DFT results

Task: estimate the r2SCAN meta-GGA result for Ag2SnSe2 in R-3m.
Answer: interband ε2 (0.5 eV) 15, interband ε2 (0.75 eV) 7.6, interband ε2 (1 eV) 9.5, interband ε2 (1.25 eV) 13, interband ε2 (1.5 eV) 11 and interband ε2 (2 eV) 14

Q: What does r2SCAN meta-GGA give for MgRhSc2 in #225?
A: The interband ε2 (0.5 eV) is 40, the interband ε2 (0.75 eV) is 36, the interband ε2 (1 eV) is 21, the interband ε2 (1.25 eV) is 16, the interband ε2 (1.5 eV) is 10 and the interband ε2 (2 eV) is 10.

Task: estimate the r2SCAN meta-GGA result for Ru3Si2Y in #191.
Answer: interband ε2 (3 eV) 12 and interband ε2 (5 eV) 6.6

Task: estimate the r2SCAN meta-GGA result for Ni2SiTa3 in #227.
Answer: interband ε2 (0.5 eV) 112, interband ε2 (0.75 eV) 75, interband ε2 (1 eV) 55, interband ε2 (1.25 eV) 41, interband ε2 (1.5 eV) 31 and interband ε2 (2 eV) 21

Task: estimate the r2SCAN meta-GGA result for CrPd3S4 in #215.
Answer: interband ε2 (0.5 eV) 9.3, interband ε2 (0.75 eV) 1.1, interband ε2 (1 eV) 9.0, interband ε2 (1.25 eV) 11, interband ε2 (1.5 eV) 6.3 and interband ε2 (2 eV) 9.2

Task: estimate the r2SCAN meta-GGA result for Al2Ni3V in #123.
Answer: interband ε2 (0.5 eV) 91, interband ε2 (0.75 eV) 50, interband ε2 (1 eV) 31, interband ε2 (1.25 eV) 20, interband ε2 (1.5 eV) 16 and interband ε2 (2 eV) 14

Task: estimate the r²SCAN+U result for Ba4O12Ta3V in #229.
Answer: interband ε2 (3 eV) 0.47 and interband ε2 (5 eV) 2.4

Task: estimate the r2SCAN meta-GGA result for Sc3Zn3C in Fd-3m.
Answer: interband ε2 (3 eV) 11 and interband ε2 (5 eV) 13